We ran DFT (r2SCAN) on Sc2N in R-3m and found that its states at the Fermi level is 0.47 per eV per atom.
When olivine-type Yb2ZnS4 is calculated with DFT (r2SCAN), the states at the Fermi level is 0.30 per eV per atom.
When Ca2AgGe2 in P4/mbm is calculated with DFT (r2SCAN), the states at the Fermi level is 0.42 per eV per atom.
When Hf2GaAl in Amm2 is calculated with DFT (r2SCAN), the states at the Fermi level is 0.51 per eV per atom.
We ran DFT (r2SCAN) on CaMg3Cu8 in R3m and found that its states at the Fermi level is 0.40 per eV per atom.
When Ba2BiPtO6 in Fm-3m is calculated with DFT (r2SCAN), the states at the Fermi level is 0.55 per eV per atom.
When Y6Pd2S in P21/c is calculated with DFT (r2SCAN), the states at the Fermi level is 0.86 per eV per atom.
We ran DFT (r2SCAN) on RuPd2Pt9 in P4/mmm and found that its states at the Fermi level is 1.45 per eV per atom.
We ran DFT (r2SCAN) on Sc2ZrZn8 in Immm and found that its states at the Fermi level is 0.48 per eV per atom.
When La3Ir3Ga2 in Cmcm is calculated with DFT (r2SCAN), the states at the Fermi level is 0.49 per eV per atom.
When La3Al4Sn2 in C2/m is calculated with DFT (r2SCAN), the states at the Fermi level is 0.34 per eV per atom.
We ran DFT (r2SCAN) on Ti4CSb in C2/c and found that its states at the Fermi level is 0.68 per eV per atom.
When LaMgAu4Sn2 in R-3m is calculated with DFT (r2SCAN), the states at the Fermi level is 0.32 per eV per atom.
We ran DFT (r2SCAN) on Zr12Al3Sb in Pmmm and found that its states at the Fermi level is 0.95 per eV per atom.
We ran r²SCAN+U on Sr3Ca5Mn7FeO24 in Cm and found that its states at the Fermi level is 0.039 per eV per atom.
We ran DFT (r2SCAN) on Y4Ir4Ga in C2/m and found that its states at the Fermi level is 0.52 per eV per atom.
We ran DFT (r2SCAN) on CuGeP2 in I-42d and found that its states at the Fermi level is 0.55 per eV per atom.
When Co3Ni2Pd2 in C2/m is calculated with DFT (r2SCAN), the states at the Fermi level is 0.81 per eV per atom.
When Mn2CrGa in P4/mmm is calculated with DFT (r2SCAN), the states at the Fermi level is 0.45 per eV per atom.
We ran DFT (r2SCAN) on Ti3Nb2In2 in C2/m and found that its states at the Fermi level is 0.59 per eV per atom.
We ran DFT (r2SCAN) on LaAuGa in Imm2 and found that its states at the Fermi level is 0.42 per eV per atom.
We ran DFT (r2SCAN) on Ti3CrGa2C2 in P3m1 and found that its states at the Fermi level is 0.33 per eV per atom.
When Ba4AgSn3O12 in Im-3m is calculated with DFT (r2SCAN), the states at the Fermi level is 0.058 per eV per atom.
When Pd6AuAl2 in C2/m is calculated with DFT (r2SCAN), the states at the Fermi level is 0.33 per eV per atom.
When ScMnRh2 in Fm-3m is calculated with DFT (r2SCAN), the states at the Fermi level is 0.56 per eV per atom.
When Nb3Pd2Cu in P4/mmm is calculated with DFT (r2SCAN), the states at the Fermi level is 0.66 per eV per atom.
We ran DFT (r2SCAN) on NbPd6Au2 in P42/mnm and found that its states at the Fermi level is 0.44 per eV per atom.
We ran DFT (r2SCAN) on NbCrFe in Amm2 and found that its states at the Fermi level is 0.78 per eV per atom.
We ran r²SCAN+rVV10 on La3GaO in C2/m and found that its states at the Fermi level is 0.42 per eV per atom.
When Ca2AuGe3 in Fddd is calculated with DFT (r2SCAN), the states at the Fermi level is 0.15 per eV per atom.
We ran DFT (r2SCAN) on YSc4Ga5 in P4/mmm and found that its states at the Fermi level is 0.41 per eV per atom.
We ran DFT (r2SCAN) on Pt2CrAl in P4/mmm and found that its states at the Fermi level is 0.26 per eV per atom.